Simulation summary

C38-type MnAlGe, +0.5% uniaxial strain along [100] / DFT (LDA) / DOS within ~0.2 eV of E$_{F}$: 0.618 states/eV per atom / spin polarisation in the vicinity of the Fermi level: -21.22 % / maximum site-projected spin moment: 2.118 μ_B [measured: unstrained MnAlGe (Cu2Sb type, P4/nmm): ordered moment 1.7 μB (for Mn, M(I) site)]
hexagonal NiCo$_{6}$Ge (P-6m2, no. 187), +0.75% biaxial strain in the (0001) plane / vdW-DF2 / DOS within ~0.2 eV of E$_{F}$: 1.304 states/eV per atom / spin polarisation in the vicinity of the Fermi level: -71.84 % / maximum site-projected spin moment: 1.501 μ_B / energy relative to the unstrained structure: 1.266 meV atom⁻¹ / mean in-plane normal stress in the tension-positive convention: 2.156 GPa
tetragonal Ti$_{3}$Al$_{4}$ (I4/mmm, no. 139) / BEEF-vdW / DOS within ~0.2 eV of E$_{F}$: 0.802 states/eV per atom
trigonal SrCu$_{2}$GeSb$_{2}$ (P-3m1, no. 164) / DFT-PBEsol / DOS within ~0.2 eV of E$_{F}$: 0.138 states/eV per atom / Voigt–Reuss–Hill shear modulus: 19.65 GPa / VRH Young's modulus: 53.09 GPa / C$_{11}$: 108.3 GPa / C$_{12}$: 65.37 GPa / C$_{13}$: 39.10 GPa